Calculated properties

crystal	space group	system	theory	remark	result
Hf4ZrC4N	R3m, no. 160	Ti_Zr, 1 in 4	DFT-PBEsol	-	ΔE_sub 0.49 eV
ZrGa2	Cmmm, no. 65	(0 1 0) facet, 12.8 Å film	DFT-r2SCAN	-	surface energy per unit area 1.26 J m-2
Ti2As	P31m, no. 157	neutral V_As (site 2 of 2), 54-atom cell, As-rich	DFT-r2SCAN	-	ΔE_f 3.46 eV
YScTa2O8	P2, no. 3	-	DFT-r2SCAN	doubtful	m_e* 1.89 m_e
FrLuSe2	R-3m, no. 166	(11-20) facet, 8.2 Å film	mBEEF	doubtful: it includes the strain energy of another functional's geometry	surface energy per unit area 0.35 J m-2
Hf3Nb3SnSi	R-3	-	DFT-PBEsol	-	mean atomic volume 18.5 Å^3/atom
CaMg3	P63/mmc, no. 194	(10-11) facet, 7.9 Å film	MEAM (force field)	-	surface energy per unit area 0.60 J m-2
ScIn2CrO6	R3	Ga substituting for In (site 2 of 2), 1 in 8	PBE0	-	theoretical largest spacing between adjacent energy levels near the Fermi level 4.391 eV; theoretical energy gap between occupied and unoccupied states 4.391 eV; total magnetic moment per cell 12 μ_B; largest on-site spin moment 2.624 μ_B
NaAg2Cl3	I4/mmm, no. 139	-	DFT-HSE06	-	formation energy -1.05 eV per atom
RuRhGa2	P4/mmm	Au substituting for Rh, 1 in 8	DFT-r2SCAN	-	cell parameter a 4.228 Å; lattice constant c 3.043 Å; average bond length at the dopant site (8 nearest neighbors) 2.680 Å; change in cell volume per atom 1.104 %
Li2O (lithia)	P42/mnm, no. 136	(1 1 0) facet, 9.1 Å film	EV93	-	electron affinity χ 1.20 eV
BaIr4Si4	I4/m, no. 87	(0 0 1) facet, 8.2 Å film	DFT-HSE06	-	density of states within about 0.2 eV of the Fermi energy 0.356 states/eV per atom